Computed values

EV93 gives CsF6MnV (P312, #149) a highest spin magnetic moment among all atomic sites of 4.578 μ_B.
DFT (r2SCAN) predicts that F6TiV (I4/mmm, #139) has a highest spin magnetic moment among all atomic sites of 2.401 μ_B.
DFT (r2SCAN) predicts that CrSbZr (Pnma, #62) has a highest spin magnetic moment among all atomic sites of 3.445 μ_B.
hybrid DFT (HSE06) gives Hf2O8TiV (Pmmm, #47) a highest spin magnetic moment among all atomic sites of 0.984 μ_B.
DFT (LDA) predicts that C4H12Br4FeP (F-43m, #216) ((001) in-plane biaxial strain of -1%) has a highest spin magnetic moment among all atomic sites of 3.566 μ_B.
mTASK predicts that C7H7Cl2CuN7 (P-1, #2) (at 1.5 GPa) has a highest spin magnetic moment among all atomic sites of 0.620 μ_B.
MN12-SX gives CrAs2 (Pnn2) a highest spin magnetic moment among all atomic sites of 3.201 μ_B.
MS-B86bl predicts that Cl6MgMn2 (C2/m, #12) (remark: not the ground state) has a highest spin magnetic moment among all atomic sites of 4.533 μ_B.
DFT (LDA) predicts that BaF6NaV (P312, #149) ((0001) in-plane biaxial strain of +0.5%) has a highest spin magnetic moment among all atomic sites of 1.710 μ_B, an E_strain of 0.135 meV atom⁻¹ and a mean in-plane normal stress in the tension-positive convention of 0.293 GPa.
In the lab, unstrained MnO (NaCl type, rhombohedrally distorted, R-3m) shows an ordered moment of 4.7 μB (for Mn). PBEsol+U gives manganese(II) oxide (R-3m, #166) ((0001) in-plane biaxial strain of -2.4%) a highest spin magnetic moment among all atomic sites of 4.421 μ_B.
HSEsol predicts that Fe2S6Te (P42/mnm, #136) (at 15 GPa) has a highest spin magnetic moment among all atomic sites of 1.235 μ_B.
DFT (r2SCAN) gives F2FeMoO3 (Cmcm, #63) a highest spin magnetic moment among all atomic sites of 3.690 μ_B.
DFT (LDA) predicts that CoPt2Sc3 (P4/mmm, #123) (at 12 GPa) (remark: doubtful) has a highest spin magnetic moment among all atomic sites of 0.072 μ_B.
B3PW91 predicts that GdKSe2 (R-3m, #166) (in the unit cell of GdTlSe2) has a highest spin magnetic moment among all atomic sites of 6.859 μ_B.
DFT (PBEsol) predicts that Mn3Ni5 (R-3m, #166) (at 2.5 GPa) (remark: doubtful) has a highest spin magnetic moment among all atomic sites of 0.147 μ_B.
hybrid DFT (HSE06) predicts that CrF6Pt (P-1, #2) (ferromagnetic (010) planes stacked antiferromagnetically) has a highest spin magnetic moment among all atomic sites of 2.486 μ_B.
DFT (LDA) predicts that O6RuSrTe (P312, #149) has a highest spin magnetic moment among all atomic sites of 1.408 μ_B.
DFT (PBEsol) predicts that CoPdPt2 (P4/mmm, #123) (moments aligned ↑↑↓↓) has a highest spin magnetic moment among all atomic sites of 1.804 μ_B and a DOS within ~0.4 eV of E_F of 1.413 states/eV per atom.
hybrid DFT (HSE06) predicts that Na4NpO5 (I4/m, #87) has a highest spin magnetic moment among all atomic sites of 0.994 μ_B.
DFT (LDA) predicts that BaMnO8Sb2 (C2/m, #12) (up-up-down spin configuration) has a highest spin magnetic moment among all atomic sites of 2.548 μ_B and an energy relative to the ferromagnetically initialized state of -18.38 meV per Mn atom.
DFT (LDA) predicts that ordered CrSeCl0.5I0.5 (Pmm2, #25) has a highest spin magnetic moment among all atomic sites of 2.863 μ_B.
HISS predicts that BaSrZrMnO6 (F-43m) (spins 120° spiral) has a highest spin magnetic moment among all atomic sites of 2.625 μ_B and an energy relative to the ferromagnetically initialized state of -7.565 meV per Mn atom.
r2SCAN+rVV10 predicts that FeK2Se2 (Ibam, #72) has a highest spin magnetic moment among all atomic sites of 3.428 μ_B.
hybrid DFT (HSE06) gives Ba3Mn2FeO9 (P3m1) (+1.5% biaxial strain in the (0001) plane) a highest spin magnetic moment among all atomic sites of 3.913 μ_B.
HLE17 gives Ba2MnO3 (P-3m1, #164) (at 16 GPa) a highest spin magnetic moment among all atomic sites of 4.595 μ_B.
revM06 predicts that NiC2N2SeS (Cm) (spins parallel) has a highest spin magnetic moment among all atomic sites of 1.620 μ_B.
MS-PBEl predicts that CeGe2MnNi (I-4m2, #119) has a highest spin magnetic moment among all atomic sites of 3.508 μ_B.
SCAN0 gives CrSiO3 (Pmma) (spins parallel) a highest spin magnetic moment among all atomic sites of 3.732 μ_B.
N12-SX predicts that S4Te2V2Zr (P-3m1, #164) (in the unit cell of Hf2ZrS4Te2) has a highest spin magnetic moment among all atomic sites of 1.541 μ_B.
hybrid DFT (HSE06) predicts that CrCuP2Se6 (C2, #5) has a highest spin magnetic moment among all atomic sites of 3.140 μ_B.
HISS gives LaMoO4 (I41/amd, #141) a highest spin magnetic moment among all atomic sites of 0.456 μ_B.
hybrid DFT (HSE06) predicts that In3O6V (R3, #146) (ferromagnetic (10-10) planes stacked antiferromagnetically) has a highest spin magnetic moment among all atomic sites of 1.843 μ_B.